DFT results

Sr2CaTeO6 (P21/c), (100) surface; r²SCAN; surface energy: 1.31 J/m^2
AsTeSe3 (P21/m), (11-1) surface; r2SCAN+rVV10 (remark: perhaps lowered by a distortion); surface energy: 0.14 J/m^2
Fe(SCN)2 (ferrous thiocyanate) (C2/m, No. 12), (112) surface; r²SCAN; surface energy: 0.09 J/m^2
Cs2TeS2 (001) (Cmc2_1, No. 36); r2SCAN+rVV10; surface energy: 0.28 J/m^2
NaCu2Te2 (10-11) (P-3m1, No. 164); r2SCAN+rVV10; surface energy: 0.34 J/m^2
Y2Zr3Si4 (113) (P4_12_12, No. 92); r²SCAN; surface energy: 1.83 J/m^2
Bi2O2(BO3) (Cmc2_1, No. 36), (110) surface; r2SCAN+rVV10; surface energy: 0.54 J/m^2
Gd2Mo4O15 (21-2) (P-1, No. 2); r²SCAN; surface energy: 0.54 J/m^2